Calculations on Li₁₀Be₂O₇ (#2) with GGA-PBE yield a magnetic moment per atom of 0.0 Bohr magnetons per atom.